MFM capacitor of o-phase (Pca21) Hf0.5Zr0.5O2 (001) with its NbN(001) top and bottom electrodes shorted, 8 cation planes thick, ordered alloy, rock-salt NbN strained to fit the film, abrupt single-domain model, polarization counted from cubic fluorite, planes counted from the interface that the polarization points away from | r2SCAN+rVV10 (remark: not checked against measurements; the electrode is strained by up to 6.6%; the film became distorted at an interface) | DOS at the Fermi level in cation layer 1: 0.018 per eV per cation | DOS at the Fermi level in cation layer 2: 0.00070 per eV per cation | DOS at the Fermi level in cation layer 3: 5e-05 per eV per cation | DOS at the Fermi level in cation layer 4: 8.2e-06 per eV per cation | DOS at the Fermi level in cation layer 5: 4.2e-05 per eV per cation | DOS at the Fermi level in cation layer 6: 0.00048 per eV per cation
InGaZnO4 (#10), interstitial nitrogen (N(i)), Ga and Zn ordered in rows, charge +2, spin 1/2, about Cs symmetry, nucleus: Ga with 5 O at 1.83 to 2.09 Å, 2.47 Å from the atom with the most spin | r2SCAN on HSE06 geometries (remark: the isotropic part lacks core polarization; in a test radical the isotropic part was over 25% off the all-electron value) | Fermi contact term for ⁶⁹Ga: -24.3 MHz | axial hyperfine coupling constant b of ⁶⁹Ga (with A∥ = a + 2b): -0.62 MHz
antimonselite (Sb2Se3), zinc substitutional on antimony (Zn(Sb)), at the 4c position, 6 × Se at ⟨d⟩ = 2.95 Å | HSE06 | dNN(Zn–Se) at q = +1: 2.39 angstrom | Zn off-site displacement, q = +1: 0.75 angstrom | dNN(Zn–Se) at q = -1: 2.47 angstrom | Zn off-site displacement, q = -1: 0.84 angstrom
the aqueous half-reaction [Sb(OH)5(H2O)] + 2 H⁺ + 2 e⁻ ⇌ [Sb(OH)3] + 3 H2O | ωB97M-V/SMD//B3LYP-D4 with 12 explicit outer waters (remark: the method's mean absolute error on like measurements is 0.19 V) | standard reduction potential E° versus the standard hydrogen electrode: 0.55 V
InGaZnO4 (space group R3m) doped with 3.1×10²¹ cm⁻³ Lu on 25% of the Ga sites, layered Ga/Zn ordering, periodically repeated neutral impurities, r2SCAN lattice of the pure host crystal, spin-orbit coupling not included | LAK on r2SCAN geometries (remark: not checked against measurements) | dopant-induced VB edge shift (host-core reference): 0.009 eV | unfolded weight at the valence band edge Ev: 96 % | Lu-projected weight of the valence-band edge: 0.7 % | doping-induced conduction band edge shift (aligned at the host cores): 0.180 eV | conduction-band-edge spectral weight after doping: 94 % | Lu character of the CBM: 2.9 %
amorphous Al2O3 with 7.2 OH groups/nm², surface Al atom (bonded to 3 O, and to N of the adsorbate; 0.7 Å below the adsorbate-free surface's top heavy atom) beside intact adsorbed NH, surface concentration Γ = 0.90 nm⁻² | r2SCAN ΔSCF on r2SCAN+rVV10 geometries (remark: one small patch, and a learned potential made the glass; the surface is metastable, as it has a lower form; its calibration, in a metal, may not carry over; at best metastable, as a reacted form is lower; a bond of the surface opens) | Al 2p3/2 core-electron binding energy (CEBE) from the adsorbate-free substrate's vacuum level on a scale anchored to one measured line: 79.24 eV
the gas-phase reaction BiPh3 → BiPh2 + Ph | PBE0-D3(BJ) (remark: not checked against measurements) | enthalpy of bond dissociation at 298 K: 249.9 kJ/mol | reaction entropy at a temperature of 298 K and a pressure of 1 bar: 197 J/(mol K)
single Au atom on unsupported 1H-phase MoS2 monolayer with one Mo atom removed | HSE06+rVV10 on r2SCAN+rVV10 geometries (remark: the same calculation in r2SCAN+rVV10 missed its lab check) | −ΔE_ads at the most stable site, relative to the free atom: 4.62 eV | energy at the penetration transition state, referenced to the free atom: -4.27 eV | energy of the lowest-energy site referenced to the adatom on the pristine sheet: -3.82 eV | energy of the penetration transition state referenced to the adatom on the pristine sheet: -3.47 eV
cyclic adsorbate cyclo[CH2CH2CH2CH2CHCH] on a W(110) slab | detailed balance with unit sticking on optB88-vdW//rev-vdW-DF2 (remark: the same calculation in rev-vdW-DF2 missed its lab check on binding energies) | log10 of the rate constant for desorption in s⁻¹ at 200 °C: -0.5 | log10 of the rate constant for desorption in s⁻¹ at 300 °C: 2.7 | log10 of the rate constant for desorption in s⁻¹ at 400 °C: 4.9
bare Ru(0001), reaction Hf(NEtMe)4 → C12H31HfN4* + H* (by C-H scission; Hf(NEtMe)4 = tetrakis(ethylmethylamido)hafnium) at a full inhibitor layer of butylphosphonic acid (bound by BuPO3H2 → PC4H10O3* + ½ H2; 5.7 per nm²), less one molecule per cell,, 1.57 nm² cell, gas at 10 Pa | transition-state theory on rev-vdW-DF2//r2SCAN+rVV10 (remark: not checked against measurements; from a constrained structure, not a true saddle; the reference layer relaxed to a lower form; with estimated vibrations) | log10 of the surface reaction rate constant relative to the adsorbed state, k in s⁻¹, T = 250 °C: -25.9
the gas-phase dissociative electron attachment e⁻ + WOCl4(OMe2) → WCl4(OMe2)⁻ + O | r2SCAN-D4//ωB97X-D3(BJ) (remark: not checked against measurements) | thermodynamic threshold energy at 0 K: 4.54 eV
single O-for-Ir substitution 2.3 Å under the mixed Al–Ir termination of IrAl(110), O shifts off the site during geometry optimization | BEEF-vdW on rescaled rev-vdW-DF2 geometries (remark: the same calculation in rev-vdW-DF2 missed its lab check on pure metals; metastable, as the impurity lies over 1 eV lower away from the site) | substitution energy of O for Ir (O referenced to gas-phase H2O minus H2, Ir to solid Ir): 2.24 eV | solute segregation energy (zero at the corresponding site 4.4 Å deep, negative where this site is more stable): -0.33 eV
Hf2Hg (I4/mmm), r2SCAN structure | LAK + Boltzmann transport with a constant mean free path (remark: the same calculation in r2SCAN missed its lab check; the lattice has imaginary phonons at 295 K in one or more functionals; the mean Hall coefficient's sign depends on the scattering that is assumed) | ordinary Hall coefficient R0 at 295 K in a weak field parallel to a (negative for electron-like carriers): 0.620 ×10⁻¹⁰ m³/C | weak-field ordinary Hall constant at 295 K for a c-axis field (positive if hole-like): 0.526 ×10⁻¹⁰ m³/C | 295 K ordinary Hall coeff. (low field, avg. over directions, − for electrons, + for holes): 0.589 ×10⁻¹⁰ m³/C
a-InGaZnO (In:Ga:Zn = 1:4:1), O atom (bonded to 3 Ga; 2.25 Å from the defect) at interstitial H (charge +1; as a hydroxyl; nearest metals Ga at 2.3 Å, Zn at 2.5 Å, Ga at 2.5 Å, Ga at 2.5 Å and Zn at 2.8 Å) | r²SCAN (remark: not checked against measurements; a learned potential made the glass; without the cell's charged background, about 0.2 eV higher per unit of positive charge; with the core hole its sign may differ) | ΔEB(O 1s, initial state) with respect to the pristine-film O average: -0.50 eV | O 1s binding energy shift without final-state effects, relative to the same atom in the absence of the defect: 0.06 eV
gas-phase dissociation Ni(C2Me2)(CO)2⁺ → Ni(C2Me2)(CO) + CO⁺, C2Me2: 2-butyne | ωB97M-V//ωB97X-D3(BJ) (remark: not checked against measurements; the double hybrid and the other functionals disagree) | dissociation energy (T = 0 K): 8.74 eV
[MoOF5(OH)]2- + HF = [MoOF6]2- + H2O (aqueous) | PBE0-D3(BJ)/SMD//B3LYP-D4 with no outer waters (remark: not checked against measurements, and ωB97M-V/SMD's mean absolute error on binding constants is 8.1 log units) | log K value for the reaction at 25 °C: 6.2
hexagonal La2O3 (#164), boron substitutional on oxygen (B(O)), substitutional 1a site bonded to 6 La and 6 O, mean bond length at the site 2.94 Å, atoms exchanged with the pure elemental phases | r2SCAN with HSE06 band edges (remark: an unsure finite-size correction; not checked against measurements) | defect formation energy E^f for a mid-gap Fermi level: 4.38 eV | stable charge state q at midgap EF: 5 e
gaseous Ta(SiH3)F4, name: tetrafluoro(silyl)tantalum | r2SCAN-D4//ωB97X-D3(BJ) (remark: not checked against measurements) | vertical ionization energy: 10.37 eV | adiabatic ionization potential with rearrangement of the cation: 8.52 eV | AEA: 1.35 eV | vertical electron detachment energy of the anion: 2.01 eV
amorphous SiO2 with 4.1 OH per nm², inhibitor layer of phenol (bound by phenol + OH* → C6H5O* + H2O), 1.45 nm² cell | rev-vdW-DF2//r2SCAN+rVV10 (remark: r2SCAN+rVV10 missed its lab check on layers' densities and losses; one patch of a glass that a learned potential made; the slab has a lower form; this layer may not form) | saturation coverage, until sites run out or further molecules gain over 0.7 eV less than the first: 4.1 molecules per nm²
ionization of aqueous C7H6N2 to C7H5N2⁻ and H⁺, ligand, in any protonation state: benzimidazole | PBE0-D3(BJ)/SMD//B3LYP-D4 with no outer waters and a literature proton hydration energy (remark: the same calculation in ωB97M-V/SMD missed its lab check; the method's mean absolute error on like measurements is 3.8 log units) | acidity constant pK_a at 25 °C: 17.9
Ni grown pseudomorphically on Cu(110), 2 ML film | r2SCAN+rVV10 | work function: 4.57 eV | d_min between first-ML atoms and substrate Cu: 2.56 angstrom | Bader charge per atom in the first layer: -0.04 e | unsigned Hirshfeld spin moment per atom in the outermost layer: 0.91 Bohr magnetons | top-layer d-band center, εd − EF: -1.74 eV
single Mo adatom on Mo(110) with 25% of the surface-layer atoms replaced by Bi | PBEsol (remark: the same calculation in r2SCAN+rVV10 missed its lab check on metal adatoms; the adatom is metastable, as it's lower once it enters or rearranges the surface; the adatom is partly embedded, or the surface buckles under it; the added element's arrangement is assumed) | adatom adsorption energy, E_ads = E(slab+atom) − E(slab) − E(atom): -4.779 eV
freestanding HfO2 membrane with (101) faces and 8 cation layers, derived from the polar oIII polymorph (Pca2_1), c as the polar axis, uptake of 3 HF per surface in a 36 Å² cell | LDA on r2SCAN+rVV10 geometries (remark: not checked against measurements; includes the effect of the field from its faces' net charge; it may have no barrier to the lower form; only metastable) | slab energy in excess of the bulk crystal and free HF at 0 K, divided by the total area of both surfaces: -0.661 J m-2 | formation energy relative to monoclinic P21/c bulk and gas-phase HF at 0 K: -139.2 meV per cation | energy of adsorption on the initially bare film, per HF (negative when energetically favoured): -2.171 eV
gaseous InClI2, name: chlorodiiodoindium | ωB97M-V without VV10//ωB97X-D3(BJ) (remark: not checked against measurements) | mean static electronic polarizability volume α′: 18.2 Å3